Calculations on the (110) face of Zr4CN [I41md] (5.4 Å film) with v2-sregTM yield a computed band gap of 0.00 eV.
Calculations on the (10-11) face of Pd4Ag [R-3m] (7.1 Å film) with DFT (r2SCAN) yield a work function of 4.84 eV.
Calculations on B substituting for Se in a sheet of Pd2Te2SeS (1 in 4) with DFT (r2SCAN) (remark: doubtful: it includes the strain energy of another functional's geometry) yield a substitution energy of 2.67 eV.
With mBJ, we obtain for ilmenite-type CuVO3 [R-3] a computed band gap of 0.57 eV.